r2SCAN meta-GGA gives monoclinic Zr3NbFe4P4 (zirconium niobium iron phosphide) (space group Pm) a mean distance from Zr to its 16 nearest neighbours of 2.917 Å and a mean distance from Nb to its 16 nearest neighbours of 2.893 Å.
r2SCAN meta-GGA predicts that monoclinic ZrNb3Fe4P4 (zirconium niobium iron phosphide) (space group Pm) has a mean distance from Zr to its 16 nearest neighbours of 2.884 Å and a mean distance from Nb to its 16 nearest neighbours of 2.864 Å.
r2SCAN meta-GGA gives monoclinic ZrTiCoNiGe2 (space group Pm) a mean distance from Zr to its 16 nearest neighbours of 2.991 Å and a mean distance from Ti to its 16 nearest neighbours of 2.985 Å.
r2SCAN meta-GGA gives orthorhombic HfZrNi2Ge2 (hafnium zirconium nickel germanide) (space group Pmn2_1) a mean distance from Zr to its 16 nearest neighbours of 3.037 Å.